formula	system	functional	remark	hole barrier Φh at the interface with positive bound polarization charge [eV]
short-circuited Rh(111)/ZrO2(001)/Rh(111) capacitor with a polar Pca2_1 film	8 cation planes thick, fcc Rh strained to fit the film, abrupt single-domain model, polarization counted from cubic fluorite	PBEsol with a finer k-mesh on r²SCAN+rVV10 geometries	the same calculation in HSE06 missed its lab check	1.55